Simulation summary

Formula & Symmetry & Case & Functional & Result \\
\hline
bixbyite diindium trioxide & - & Ca replacing In, C2-symmetric In site, charge -1 & HSE06 & calcium–oxygen distance for the 2 closest oxygen neighbors 2.24 angstrom; longitudinal force constant Φ$_{L}$(Ca–O) for the 2 O atoms nearest to Ca 4.3 eV/Å²; Ca–O distance (3rd to 4th nearest O atoms) 2.33 angstrom; Ca–O stretching force constant for the 3rd to 4th nearest O atoms 2.7 eV/Å²; Ca–O distance (5th to 6th nearest O atoms) 2.35 angstrom; k$_{stretch}$(Ca–O) for the 5th–6th nearest O 2.2 eV/Å² \\
α-Al2O3 & R-3c & Ca on Al's site, charge -1 & PBEsol & calcium–oxygen distance for the 3 closest oxygen neighbors 2.06 angstrom; longitudinal force constant Φ$_{L}$(Ca–O) for the 3 O atoms nearest to Ca 11.6 eV/Å²; Ca–O distance (4th to 6th nearest O atoms) 2.28 angstrom; k$_{stretch}$(Ca–O) for the 4th–6th nearest O 3.2 eV/Å² \\
ZnInGaO4 & R3m & Ca on Zn's site, ordered model, neutral & r2SCAN & minimum calcium–oxygen separation r$_{min}$ 2.17 angstrom; Ca–O stretching force constant for the nearest O atom 7.1 eV/Å²; Ca–O distance (2nd to 4th nearest O atoms) 2.21 angstrom; k$_{stretch}$(Ca–O) for the 2nd–4th closest O atoms to Ca 6.2 eV/Å²; separation between calcium and its 5th closest neighboring oxygen atom 2.42 angstrom; bond-stretching force constant k between Ca and its 5th closest O atom 1.5 eV/Å² \\